Relaxed structures from a DFT study of interstitial Ni in GaAl7N8 (Cm)

They can include metastable forms and reference structures, such as a clean host or a free molecule. Learned potentials proposed many of the starting structures, and made any amorphous part.

A periodic cell (Al28Ga4N32Ni, charge -3, net moment 1 μB), relaxed in HSE06:
65
Lattice="-5.0094 -6.2314 -5.3961 5.0094 -6.2314 5.3961 -5.0098 -6.2314 5.3975" pbc="T T T"
Al -4.95 -7.815 -2.736
N -4.436 -6.233 -1.919
N -4.361 -9.309 -1.76
Al -2.479 -9.337 -1.783
Al -2.495 -6.233 -1.797
Al -2.479 -3.129 -1.783
N -6.914 -12.464 0.013
N -1.958 -12.464 0.034
Ga -0.011 -12.464 0.009
N -6.939 -9.351 -0.02
Ga -5.02 -9.353 0.031
N -1.917 -9.345 0.031
Al 0 -9.252 0.005
Al -4.703 -6.233 0.025
Al 0 -3.214 0.005
N -1.917 -3.121 0.031
Al -5.004 -12.464 0.075
N -2.697 -6.233 0.062
Al -7.542 -10.883 0.872
N -4.402 -10.913 0.917
Al -2.511 -10.906 0.94
N 0.599 -10.868 0.86
Al -2.56 -7.812 0.943
Al -2.56 -4.654 0.942
N 0.599 -1.597 0.859
N -4.463 -7.859 1.029
N 0.797 -8.074 1.143
N 0.799 -4.388 1.146
Ni 0.757 -6.231 1.226
N -6.944 -14.054 2.635
N -6.943 -10.875 2.636
N -1.809 -14.082 2.684
Al -4.999 -14.005 2.728
Al -4.998 -10.923 2.728
Al 0.059 -10.882 2.66
N -1.809 -10.847 2.684
N -1.889 -7.801 2.73
N -1.889 -4.664 2.73
Al -4.991 -7.805 2.775
Al 0.01 -7.845 2.788
Al 0.01 -4.62 2.789
N -4.051 -12.464 3.157
N -4.379 -15.569 3.615
Al -2.494 -15.56 3.602
Al -2.291 -12.464 3.577
N -4.378 -9.359 3.615
Al -2.494 -9.368 3.602
N 0.648 -9.388 3.635
N -4.352 -6.233 3.583
Al -2.462 -6.233 3.605
Al 2.499 -6.233 3.625
N 0.598 -6.233 3.692
Ga -5.293 -12.463 4.754
N -1.716 -12.464 5.392
N -1.929 -9.345 5.375
Ga -0.01 -9.344 5.426
Al -2.379 -14.011 6.339
Al -2.377 -10.917 6.34
Al -2.533 -7.815 6.268
N 0.607 -7.784 6.313
Al 2.498 -7.791 6.336
N 0.547 -10.838 6.425
N -1.848 -14.016 8.19
N -1.847 -10.913 8.191
Al 0.019 -10.892 8.171

A periodic cell (Al28Ga4N32Ni, charge +4), relaxed in DD-RSH-CAM with forces of up to 0.30 eV/Å left:
65
Lattice="-5.0094 -6.2314 -5.3961 5.0094 -6.2314 5.3961 -5.0098 -6.2314 5.3975" pbc="T T T"
Al -5.077 -7.756 -2.624
N -4.339 -9.347 -1.842
N -4.412 -6.234 -1.805
Al -2.531 -6.217 -1.811
Al -2.365 -9.346 -1.544
N -6.862 -12.341 -0.066
Al -0.111 -3.115 -0.112
Al -4.961 -12.41 -0.018
N -6.954 -9.347 -0.026
Ga -5.004 -9.346 0.019
Al -4.961 -6.283 -0.018
N -1.949 -6.224 0.005
N -1.968 -3.115 -0.019
N -1.836 -9.346 0.153
Al -7.494 -10.861 0.905
N -4.369 -10.925 0.92
N 0.633 -10.9 0.946
N -4.369 -7.768 0.92
N 0.633 -7.793 0.946
Al -2.523 -4.673 0.897
N 0.671 -4.558 0.944
N 0.671 -1.673 0.944
Al -2.494 -10.916 0.973
Al -2.494 -7.777 0.973
N -6.959 -14.071 2.678
Al -5.007 -14.034 2.706
N -1.928 -14.037 2.671
N -6.918 -10.916 2.694
Al -5.021 -10.91 2.676
Al -0.016 -10.914 2.717
Al -5.021 -7.784 2.676
Al -0.016 -7.779 2.717
N -1.928 -4.656 2.672
N -1.91 -10.911 2.753
N -1.909 -7.782 2.753
Al -0.068 -4.705 2.772
N -4.454 -15.578 3.617
Al -2.536 -15.578 3.591
N -4.409 -12.467 3.551
Al -2.51 -12.489 3.566
N -4.45 -9.347 3.573
Al -2.567 -9.346 3.556
N 0.584 -9.347 3.559
Al 2.503 -9.346 3.557
N -4.409 -6.225 3.551
Al -2.511 -6.204 3.566
N 0.596 -6.227 3.591
Al 2.478 -6.245 3.586
Ga -5.034 -18.608 5.339
N -1.853 -12.583 5.331
Ga -5.034 -12.548 5.339
Al -4.956 -15.578 5.448
Ga 0.141 -9.346 5.392
N 3.061 -6.237 5.401
N -2.083 -9.346 5.467
Al -2.328 -11.14 6.227
Al -2.327 -7.553 6.227
Al -2.484 -14.063 6.301
N 0.553 -10.949 6.31
Al 2.486 -7.789 6.292
N 0.552 -7.745 6.31
Ni -3.277 -9.346 7.22
N -1.908 -14.008 8.09
N -1.95 -10.854 8.075
Al 0.002 -10.89 8.102

A periodic cell (Al28Ga4N32Ni, charge -3, net moment 1 μB), relaxed in DD-RSH-CAM:
65
Lattice="-5.0094 -6.2314 -5.3961 5.0094 -6.2314 5.3961 -5.0098 -6.2314 5.3975" pbc="T T T"
Al -4.951 -7.812 -2.735
N -4.439 -6.233 -1.917
N -4.361 -9.303 -1.756
Al -2.479 -9.335 -1.783
Al -2.496 -6.233 -1.803
Al -2.479 -3.13 -1.782
N -6.912 -12.464 0.007
N -1.959 -12.464 0.038
Ga -0.009 -12.464 0.009
N -6.936 -9.356 -0.027
Ga -5.016 -9.354 0.033
N -1.916 -9.343 0.033
Al 0.005 -9.248 0.013
Al -4.704 -6.233 0.029
Al 0.005 -3.219 0.012
N -1.917 -3.122 0.034
Al -5.001 -12.464 0.064
N -2.708 -6.233 0.059
Al -7.545 -10.883 0.866
N -4.401 -10.918 0.914
Al -2.511 -10.906 0.943
N 0.598 -10.868 0.862
Al -2.563 -7.807 0.94
Al -2.563 -4.659 0.94
N 0.597 -1.597 0.861
N -4.464 -7.857 1.034
N 0.813 -8.084 1.16
Ni 0.751 -6.232 1.212
N 0.814 -4.38 1.162
N -6.952 -14.061 2.623
N -6.952 -10.867 2.623
N -1.809 -14.08 2.687
Al -5.005 -13.999 2.725
Al -5.004 -10.93 2.725
Al 0.059 -10.885 2.661
N -1.809 -10.848 2.687
N -1.886 -7.803 2.727
N -1.886 -4.662 2.727
Al 0.012 -7.859 2.791
Al -4.989 -7.805 2.778
Al 0.012 -4.606 2.791
N -4.052 -12.464 3.158
N -4.38 -15.566 3.616
Al -2.495 -15.56 3.599
Al -2.298 -12.464 3.58
N -4.38 -9.362 3.616
Al -2.495 -9.369 3.599
N 0.648 -9.394 3.639
N -4.348 -6.233 3.582
Al -2.46 -6.233 3.6
Al 2.509 -6.233 3.634
N 0.604 -6.233 3.672
Ga -5.312 -12.462 4.745
N -1.731 -12.464 5.405
N -1.926 -9.34 5.369
Ga -0.006 -9.343 5.429
Al -2.37 -14.03 6.342
Al -2.37 -10.898 6.342
Al -2.536 -7.815 6.262
N 0.608 -7.779 6.31
Al 2.499 -7.79 6.339
N 0.545 -10.84 6.43
N -1.846 -14.014 8.193
N -1.846 -10.915 8.193
Al 0.02 -10.891 8.175

A periodic cell (Al28Ga4N32Ni, charge -4), relaxed in DD-RSH-CAM with forces of up to 0.16 eV/Å left:
65
Lattice="-5.0094 -6.2314 -5.3961 5.0094 -6.2314 5.3961 -5.0098 -6.2314 5.3975" pbc="T T T"
Al -4.944 -7.831 -2.759
N -4.445 -6.236 -1.938
Al -7.494 -9.331 -1.804
Al -2.495 -9.348 -1.788
Al -2.511 -6.255 -1.836
Al -2.481 -3.134 -1.78
N -4.374 -9.313 -1.743
N -1.966 -12.463 0.049
Ga -0.012 -12.465 0.015
N -6.937 -9.351 -0.026
Ga -5.017 -9.357 0.049
N -1.947 -9.361 0.035
Al -4.697 -6.233 0.014
N -2.704 -6.239 0.032
N -1.953 -3.1 0.039
Al -5.016 -12.466 0.109
N 0.582 -10.837 0.84
N 0.572 -1.628 0.831
Al -7.564 -10.876 0.856
N -4.422 -10.913 0.944
Al -2.556 -7.81 0.921
Al -2.543 -4.663 0.914
Al -2.53 -10.913 0.958
N -4.461 -7.845 1.031
N 0.827 -8.04 1.167
Ni 0.784 -6.215 1.178
N 0.87 -4.373 1.209
N -6.998 -14.084 2.598
N -6.975 -10.873 2.613
Al 0.066 -10.873 2.643
N -1.797 -14.085 2.69
N -1.793 -10.842 2.685
N -1.872 -7.792 2.713
N -1.873 -4.672 2.715
Al -5.031 -13.977 2.817
Al -5.008 -10.932 2.797
Al -4.976 -7.802 2.781
Al 0.029 -7.829 2.793
Al 0.027 -4.631 2.802
N -4.017 -12.456 3.129
N -4.354 -15.584 3.605
Al -2.286 -12.462 3.577
Al -2.478 -9.363 3.589
N 0.648 -9.382 3.635
N -4.347 -9.337 3.6
N -4.342 -6.232 3.582
Al -2.457 -6.233 3.597
Al 2.507 -6.237 3.644
N 0.602 -6.235 3.724
Ga -5.367 -12.437 4.756
Al -5.033 -15.381 5.371
N -1.708 -12.465 5.4
Al -5.036 -9.585 5.367
N -1.912 -9.348 5.357
Ga 0.006 -9.332 5.439
N -1.92 -6.236 5.402
Al -2.567 -7.839 6.242
Al -2.357 -14.019 6.346
N 0.585 -7.779 6.349
Al -2.339 -10.901 6.35
N 0.552 -10.85 6.421
Al 2.476 -7.781 6.36
N -1.833 -14.016 8.201
N -1.823 -10.926 8.206
Al 0.039 -10.892 8.174

A periodic cell (Al28Ga4N32Ni, charge -4), relaxed in DD-RSH-CAM with forces of up to 0.10 eV/Å left:
65
Lattice="-5.0094 -6.2314 -5.3961 5.0094 -6.2314 5.3961 -5.0098 -6.2314 5.3975" pbc="T T T"
Al -4.944 -7.829 -2.761
N -4.453 -6.235 -1.938
Al -7.496 -9.33 -1.804
Al -2.493 -9.344 -1.787
Al -2.508 -6.247 -1.84
Al -2.488 -3.13 -1.783
N -4.371 -9.307 -1.742
Ga -0.012 -12.469 0.012
N -6.925 -9.357 -0.034
Ga -5.009 -9.36 0.048
N -1.944 -9.361 0.034
Al -0.018 -9.153 -0.019
Al -4.701 -6.232 0.016
N -2.719 -6.233 0.028
N -1.953 -3.099 0.038
Al -5.01 -12.465 0.091
N -1.965 -12.464 0.051
N 0.579 -10.848 0.835
N 0.573 -1.625 0.829
Al -7.567 -10.874 0.85
N -4.421 -10.917 0.939
Al -2.55 -7.803 0.916
Al -2.548 -4.662 0.913
Al -2.529 -10.914 0.96
N -4.464 -7.847 1.028
N 0.861 -8.104 1.197
Ni 0.777 -6.229 1.195
N 0.881 -4.35 1.217
N -6.995 -14.085 2.596
N -6.984 -10.86 2.604
Al 0.067 -10.873 2.641
N -1.798 -14.084 2.692
N -1.795 -10.842 2.687
N -1.874 -7.794 2.711
N -1.876 -4.668 2.712
Al -5.032 -13.971 2.813
Al -5.017 -10.937 2.796
Al -4.972 -7.801 2.78
Al 0.025 -7.85 2.794
Al 0.025 -4.615 2.798
N -4.02 -12.456 3.131
N -4.359 -15.578 3.606
Al -2.293 -12.462 3.58
Al -2.482 -9.363 3.589
N 0.643 -9.389 3.648
N -4.351 -9.339 3.598
N -4.34 -6.231 3.581
Al -2.455 -6.232 3.593
N 0.613 -6.234 3.694
Al 2.519 -6.234 3.651
Ga -5.382 -12.436 4.759
N -1.734 -12.465 5.415
Al -5.035 -9.584 5.367
N -1.909 -9.342 5.356
Ga 0.006 -9.331 5.444
N -1.915 -6.236 5.397
Al -2.566 -7.834 6.242
N 0.584 -7.775 6.343
Al -2.344 -14.044 6.352
Al -2.335 -10.883 6.355
N 0.545 -10.846 6.425
Al 2.477 -7.78 6.361
N -1.828 -14.011 8.206
N -1.822 -10.923 8.21
Al 0.04 -10.891 8.178

A periodic cell (Al28Ga4N32Ni, charge -4, net moment 2 μB), relaxed in DD-RSH-CAM:
65
Lattice="-5.0094 -6.2314 -5.3961 5.0094 -6.2314 5.3961 -5.0098 -6.2314 5.3975" pbc="T T T"
Al -4.947 -7.819 -2.748
N -4.425 -6.233 -1.952
Al -2.479 -9.332 -1.785
Al -2.505 -6.232 -1.846
Al -2.479 -3.134 -1.785
N -4.364 -9.307 -1.75
N -6.928 -12.464 0.023
N -6.937 -9.326 -0.018
Ga -5.023 -9.348 0.047
N -1.919 -9.338 0.033
Al 0.004 -9.252 0.016
Al -4.691 -6.233 0.008
N -2.716 -6.235 0.033
Al 0.004 -3.218 0.015
N -1.92 -3.127 0.033
Al -5.017 -12.464 0.093
N 0.59 -10.875 0.846
N 0.59 -1.592 0.846
Al -7.553 -10.861 0.859
N -4.412 -10.917 0.936
Al -2.521 -10.914 0.922
Al -2.55 -7.803 0.943
Al -2.549 -4.664 0.942
N -4.442 -7.856 1.038
N 0.815 -8.113 1.168
Ni 0.79 -6.232 1.203
N 0.82 -4.349 1.173
N -6.958 -14.066 2.614
N -6.961 -10.861 2.611
Al 0.063 -10.879 2.648
N -1.802 -14.081 2.66
N -1.802 -10.848 2.66
N -1.893 -7.807 2.737
N -1.893 -4.658 2.737
Al -5.005 -13.977 2.76
Al -5.007 -10.951 2.762
Al -4.97 -7.819 2.783
Al 0.01 -7.84 2.788
Al 0.011 -4.625 2.789
N -4.038 -12.465 3.2
Al 2.46 -6.233 3.51
N -4.367 -15.552 3.628
Al -2.486 -15.54 3.607
Al -2.279 -12.464 3.565
N -4.366 -9.376 3.628
Al -2.486 -9.388 3.607
N 0.645 -9.39 3.645
N -4.337 -6.233 3.578
Al -2.454 -6.233 3.612
N 0.549 -6.233 3.718
Ga -5.429 -12.452 4.818
N -1.645 -12.464 5.34
N -1.927 -9.37 5.378
Ga -0.012 -9.349 5.442
N 3.024 -6.233 5.385
Ga 4.974 -6.234 5.385
Al -2.543 -7.837 6.256
N 0.598 -7.78 6.331
Al 2.489 -7.783 6.318
Al -2.38 -13.949 6.375
Al -2.378 -10.979 6.376
N 0.568 -10.842 6.434
N -1.805 -14.054 8.215
N -1.804 -10.874 8.216
Al 0.04 -10.878 8.179
